| Compound | Symmetry | Case | Functional | Result | measured |
|---|---|---|---|---|---|
| AgPt2Nb | #123 | - | r2SCAN | mass per unit volume 14.95 g cm⁻³; average nearest-neighbor distance ⟨d_NN⟩ 2.772 Å; lattice parameter a 3.416 Å; unit-cell parameter c 5.625 Å; mean bond length between the Nb site and its 10 nearest neighbours 2.786 Å | - |
| SnAlRe | #107 | - | r2SCAN | mass per unit volume 11.22 g cm⁻³; average nearest-neighbor distance ⟨d_NN⟩ 2.713 Å; lattice parameter a 3.374 Å; unit-cell parameter c 8.633 Å; mean bond length between the Sn site and its 10 nearest neighbours 2.825 Å | - |
| Hg3CdSe2STe | #8 | - | r2SCAN | mass per unit volume 7.163 g cm⁻³; average nearest-neighbor distance ⟨d_NN⟩ 2.632 Å; lattice parameter a 8.795 Å; b 8.767 Å; unit-cell parameter c 6.204 Å; conventional unit-cell parameter β 90.11 degrees | - |
| AgSb2 | P-3m1 | - | r2SCAN | mass per unit volume 7.573 g cm⁻³; average nearest-neighbor distance ⟨d_NN⟩ 2.933 Å; lattice parameter a 4.133 Å; unit-cell parameter c 5.209 Å; mean bond length between the Ag site and its 6 nearest neighbours 2.933 Å | - |
| Ir3CoTi2 | #166 | - | PBEsol | mass per unit volume 13.94 g cm⁻³; average nearest-neighbor distance ⟨d_NN⟩ 2.563 Å; lattice parameter a 5.097 Å; unit-cell parameter c 11.61 Å; mean bond length between the Ti site and its 16 nearest neighbours 2.952 Å | - |
| MnAlF5 | Immm | - | HSE06 | mass per unit volume 3.409 g cm⁻³; average nearest-neighbor distance ⟨d_NN⟩ 1.829 Å; lattice parameter a 3.599 Å; b 6.306 Å; unit-cell parameter c 7.593 Å; mean bond length between the Mn site and its 2 nearest neighbours 2.019 Å | MnAlF5 (Ama2): density 3.52 g/cm³ (pycnometry) |
| BaZnGa2Mg | I-4m2 | - | r2SCAN | mass per unit volume 5.135 g cm⁻³; average nearest-neighbor distance ⟨d_NN⟩ 2.844 Å; lattice parameter a 4.581 Å; unit-cell parameter c 11.29 Å; mean bond length between the Mg site and its 4 nearest neighbours 2.746 Å | - |
| Cu2Mg2Ba | #139 | - | r2SCAN | mass per unit volume 4.408 g cm⁻³; average nearest-neighbor distance ⟨d_NN⟩ 2.846 Å; lattice parameter a 4.399 Å; unit-cell parameter c 12.19 Å; mean bond length between the Cu site and its 5 nearest neighbours 2.766 Å | - |
| ZrBa2GeO6 | #225 | - | r2SCAN | mass per unit volume 6.700 g cm⁻³; average nearest-neighbor distance ⟨d_NN⟩ 2.140 Å; lattice parameter a 8.092 Å; mean bond length between the Ge site and its 6 nearest neighbours 1.938 Å | - |
| Ag2GeSiS4 | #42 | - | r2SCAN | mass per unit volume 4.290 g cm⁻³; average nearest-neighbor distance ⟨d_NN⟩ 2.276 Å; lattice parameter a 7.046 Å; b 8.782 Å; unit-cell parameter c 11.13 Å; mean bond length between the S site and its 4 nearest neighbours 2.467 Å | - |
| Ga3TlO4Cl4 | #42 | - | r²SCAN+D3(BJ) | mass per unit volume 4.980 g cm⁻³; average nearest-neighbor distance ⟨d_NN⟩ 2.108 Å; lattice parameter a 6.787 Å; b 7.572 Å; unit-cell parameter c 16.07 Å; mean Tl–neighbor distance (6 nearest neighbors) 2.354 Å | - |
| Ag3Zn | #47 | - | r2SCAN | mass per unit volume 9.792 g cm⁻³; average nearest-neighbor distance ⟨d_NN⟩ 2.809 Å; lattice parameter a 2.857 Å; b 4.043 Å; unit-cell parameter c 5.711 Å; mean bond length between the Zn site and its 12 nearest neighbours 2.843 Å | - |
| Li2Ca2SbBi | P-6m2 | - | HSE06 | mass per unit volume 4.624 g cm⁻³; average nearest-neighbor distance ⟨d_NN⟩ 2.940 Å; lattice parameter a 4.734 Å; unit-cell parameter c 7.861 Å; mean bond length between the Ca site and its 12 nearest neighbours 3.366 Å | - |
| Y2ZnCu2Se5 | #8 | - | r2SCAN | mass per unit volume 5.116 g cm⁻³; average nearest-neighbor distance ⟨d_NN⟩ 2.496 Å; lattice parameter a 20.22 Å; b 4.234 Å; unit-cell parameter c 5.934 Å; conventional unit-cell parameter β 102.1 degrees | - |
| Sn5GeS2Se2Te2 | Cm | - | PBEsol | mass per unit volume 6.042 g cm⁻³; average nearest-neighbor distance ⟨d_NN⟩ 2.824 Å; lattice parameter a 21.66 Å; b 4.191 Å; unit-cell parameter c 7.354 Å; conventional unit-cell parameter β 109.7 degrees | - |
| Ni2Ru2GeSi | #99 | - | r2SCAN | mass per unit volume 9.176 g cm⁻³; average nearest-neighbor distance ⟨d_NN⟩ 2.361 Å; lattice parameter a 3.525 Å; unit-cell parameter c 6.120 Å; mean bond length between the Ru site and its 13 nearest neighbours 2.778 Å | - |
| Cu3Ag | #47 | - | r2SCAN | mass per unit volume 9.532 g cm⁻³; average nearest-neighbor distance ⟨d_NN⟩ 2.539 Å; lattice parameter a 2.710 Å; b 3.494 Å; unit-cell parameter c 5.493 Å; mean bond length between the Ag site and its 12 nearest neighbours 2.694 Å | - |
| MoHfB4 | #191 | - | r2SCAN | mass per unit volume 9.487 g cm⁻³; average nearest-neighbor distance ⟨d_NN⟩ 2.010 Å; lattice parameter a 3.104 Å; unit-cell parameter c 6.663 Å; mean bond length between the Mo site and its 12 nearest neighbours 2.418 Å | - |
| BaAs2Bi | #12 | - | r2SCAN | mass per unit volume 6.464 g cm⁻³; average nearest-neighbor distance ⟨d_NN⟩ 2.730 Å; lattice parameter a 12.59 Å; b 8.324 Å; unit-cell parameter c 5.264 Å; conventional unit-cell parameter β 112.4 degrees | - |
| AgAuCu2Sn8 | I4/mmm | - | r2SCAN | mass per unit volume 8.019 g cm⁻³; average nearest-neighbor distance ⟨d_NN⟩ 2.822 Å; lattice parameter a 6.562 Å; unit-cell parameter c 13.29 Å; mean bond length between the Ag site and its 8 nearest neighbours 2.908 Å | - |
| VHf3N4 | #187 | - | r2SCAN | mass per unit volume 12.24 g cm⁻³; average nearest-neighbor distance ⟨d_NN⟩ 2.206 Å; lattice parameter a 3.059 Å; unit-cell parameter c 10.75 Å; mean bond length between the V site and its 6 nearest neighbours 2.154 Å | - |
| In2Te | #166 | - | r2SCAN | mass per unit volume 6.328 g cm⁻³; average nearest-neighbor distance ⟨d_NN⟩ 3.111 Å; lattice parameter a 4.319 Å; unit-cell parameter c 34.81 Å; mean bond length between the Te site and its 6 nearest neighbours 3.128 Å | In2Te (phase not stated): density 6.47 g/cm³ |
| Au3AgY2Mg2 | #107 | - | r2SCAN | mass per unit volume 9.350 g cm⁻³; average nearest-neighbor distance ⟨d_NN⟩ 2.926 Å; lattice parameter a 4.868 Å; unit-cell parameter c 13.87 Å; mean Au–neighbor distance (14 nearest neighbors) 3.187 Å; mean Ag–neighbor distance (14 nearest neighbors) 3.191 Å | - |
| Sc2IrGa | Fm-3m | - | r2SCAN | mass per unit volume 8.286 g cm⁻³; average nearest-neighbor distance ⟨d_NN⟩ 2.840 Å; lattice parameter a 6.558 Å; mean bond length between the Ga site and its 8 nearest neighbours 2.840 Å | - |
| Fr2Na3Cl5 | C2/m | - | PBEsol | mass per unit volume 3.790 g cm⁻³; average nearest-neighbor distance ⟨d_NN⟩ 2.892 Å; lattice parameter a 15.29 Å; b 4.447 Å; unit-cell parameter c 10.86 Å; conventional unit-cell parameter β 124.8 degrees | - |
| SbSe2S3F | P1 | - | rVV10 | mass per unit volume 3.768 g cm⁻³; average nearest-neighbor distance ⟨d_NN⟩ 2.162 Å; lattice parameter a 4.245 Å; b 4.821 Å; unit-cell parameter c 9.044 Å; mean first-shell distance at the Sb site 2.069 Å | - |
| BiBa4As3O10 | #1 | - | PBEsol | mass per unit volume 6.128 g cm⁻³; average nearest-neighbor distance ⟨d_NN⟩ 2.009 Å; b 7.111 Å; unit-cell parameter c 7.350 Å; mean first-shell distance at the As site 1.913 Å | - |
| AuSr2As | #225 | - | HSE06 | mass per unit volume 6.681 g cm⁻³; average nearest-neighbor distance ⟨d_NN⟩ 3.305 Å; lattice parameter a 7.632 Å; mean bond length between the Sr site and its 8 nearest neighbours 3.305 Å | - |
| Cd4Te3Se | P-43m | - | PBEsol | mass per unit volume 5.777 g cm⁻³; average nearest-neighbor distance ⟨d_NN⟩ 2.721 Å; lattice parameter a 6.399 Å; mean Te–neighbor distance (4 nearest neighbors) 2.805 Å; mean Se–neighbor distance (4 nearest neighbors) 2.671 Å | - |
| Co2FeSi | Fm-3m | +1.5% biaxial strain in the (001) plane | r2SCAN | mass per unit volume 7.513 g cm⁻³; average nearest-neighbor distance ⟨d_NN⟩ 2.438 Å; shortest center-to-vertex distance in the Si coordination polyhedron 2.438 Å; longest Si bond length in the first coordination shell 2.438 Å; lattice strain perpendicular to the (001) planes -1.386 % | - |
| Heusler SnPd2Sc | #225 | +3% [001] uniaxial strain | r2SCAN | mass per unit volume 8.917 g cm⁻³; average nearest-neighbor distance ⟨d_NN⟩ 2.835 Å; shortest center-to-vertex distance in the Sn coordination polyhedron 2.835 Å; longest Sn bond length in the first coordination shell 2.835 Å; average strain perpendicular to the loading direction -1.323 % | - |
| Cs2LiAgThO4 | Cm | - | HSE06 | mass per unit volume 6.432 g cm⁻³; average nearest-neighbor distance ⟨d_NN⟩ 2.263 Å; lattice parameter a 13.30 Å; b 3.745 Å; unit-cell parameter c 8.399 Å; conventional unit-cell parameter β 123.4 degrees | - |